First-principles data

compound; case; method; remark; energy above the wurtzite film [meV per formula unit]
h-BN-like layered hexagonal AlN (layers held flat); clamped to the wurtzite phase's (0001) plane at +2% biaxial strain; GGA-PBEsol; not checked against measurements; 250.1